Calculated properties

With PBEsol, we obtain for V2In2N [R-3m] an E_f of -0.54 eV atom⁻¹.
With PET-OMat-S (machine-learned potential), we obtain for Ti2BTe [R-3m, #166] an E_f of -0.56 eV atom⁻¹.
With MACE-MPA-0+D3(BJ) (machine-learned potential), we obtain for La2YLuO6 [P21/c, #14] an E_f of -3.77 eV atom⁻¹.
Calculations on CuAgHgSiTe4 [I-4] with r2SCAN+rVV10 (remark: doubtful: it includes the strain energy of another functional's geometry) yield an E_f of -0.11 eV atom⁻¹.
Calculations on ZrPd2Mg [Fm-3m, #225] with HSE06 yield an E_f of -0.82 eV atom⁻¹.
Calculations on Ba2SrAl2As4 [C2/m, #12] with PBEsol yield an E_f of -0.96 eV atom⁻¹.
Calculations on Sn4Se3Te [Pmmm] with r2SCAN yield an E_f of -0.36 eV atom⁻¹.
Calculations on Sn2PbSi [P-6m2, #187] with r2SCAN yield an E_f of 0.21 eV atom⁻¹.